First-principles data

* WMoSeTe3 (P3m1), neutral Se-on-W antisite, 24-atom cell: rev-vdW-DF2 (remark: doubtful) cell spin magnetic moment 0.222 μ_B, largest on-site spin moment 0.106 μ_B
* CuPt-ordered In₂PAs (R3m, #160), Fe on the In site (next to 1 As and 3 P), 1/14 substitution: PBEsol (remark: doubtful: the moment doesn't fit the electron count, so bands are partly filled on this k-mesh) cell spin magnetic moment 4.25 μ_B, largest on-site spin moment 3.062 μ_B